compound; space group; functional; enthalpy of formation [eV per atom]
Mg3Ni2In2; #166; r2SCAN; -0.18